According to HSE, substitutional Zr on the Bi site in TaBiCa₂O₆ (space group R-3) (1 in 4) (remark: doubtful: the moment doesn't fit the electron count, so bands are partly filled on this k-mesh) has a calculated largest energy gap near the Fermi level of 3.013 eV, a calculated gap between the highest occupied and lowest unoccupied levels of 0.000 eV, a net spin magnetization integrated over the cell of 0.750 Bohr magnetons and a highest spin moment of any atom of 0.062 Bohr magnetons.